Simulation summary

Mn at the Σ9 (221)[1-10] symmetric tilt grain boundary in fcc Cu, substitutional at Cu site, 2.61 solute atoms/nm² by PBEsol → magnetic moment of the Mn solute 3.69 μB
Mn substituting for Ni at the (110) twin boundary in MnP-type NiSi, 1.47 solute atoms per nm² by r2SCAN (remark: the functionals differ on the solute's moment) → magnetic moment of the Mn solute 2.02 μB
Mn substituting for Cu at the (211) twin boundary in θ-CuAl2, number of solute atoms per unit GB area = 2.71 nm⁻² by LDA (remark: may include another fault beside the boundary; the functionals differ on the solute's moment) → magnetic moment of the Mn solute 1.11 μB
Mn occupying Ni sites at a symmetric tilt boundary in CsCl-type NiAl (Σ = 5, boundary plane (310), tilt axis [001]), number of solute atoms per unit GB area = 3.86 nm⁻² by LDA → magnetic moment of the Mn solute 2.62 μB
Mn-doped (11-22)[1-100] symmetric tilt grain boundary in hcp Ru, substitutional at Ru site, 1.06 solute atoms/nm² by PBEsol → magnetic moment of the Mn solute 2.39 μB
Mn at the Σ9 (114)[1-10] symmetric tilt grain boundary in bcc Mo, substituting for Mo, 1.19 solute atoms per nm² by r2SCAN (remark: the functionals differ on the solute's moment) → magnetic moment of the Mn solute 2.42 μB